First-principles data

Within PET-OMat-S (machine-learned potential), Heusler Ni2MnSb (Fm-3m) is found to have a bulk modulus of 130 GPa. Within PBEsol, SmO (Fm-3m) is found to have a bulk modulus of 123 GPa. Within PET-OMat-S (machine-learned potential), ordered AlAs0.875P0.125 (Pmm2, orthorhombic) is found to have a bulk modulus of 69 GPa. Within MACE-MPA-0 (machine-learned potential), Al1 Cu9 Ir1 Pt1 (Imm2, orthorhombic) is found to have a bulk modulus of 149 GPa. Within MACE-MPA-0+D3(BJ) (machine-learned potential), Cu7 O4 Tl1 (P2/m, monoclinic) is found to have a bulk modulus of 72 GPa. Ge1 Pb1 Si4 (Imm2, orthorhombic) was studied in PET-MAD-S 1.6 (machine-learned potential), where its bulk modulus equals 69 GPa. Ga5AlN6 (P3m1) was studied in PBEsol, where its bulk modulus equals 191 GPa. Within PBEsol, Lu2HgS4 (Fd-3m) is found to have a bulk modulus of 73 GPa. L12 PdNi3 was studied in PBEsol, where its bulk modulus equals 216 GPa. Within r²SCAN, ZnO (F-43m) is found to have a bulk modulus of 153 GPa. Experiment gives ZnO (wurtzite, P63mc) a bulk modulus of 142.6 GPa. Cu2 In1 O4 Sc1 (P-3m1, trigonal) was studied in r2SCAN+D3(BJ), where its bulk modulus equals 148 GPa. Bi1 Li1 Te2 (R-3m, rhombohedral) was studied in PBE, where its bulk modulus equals 30 GPa.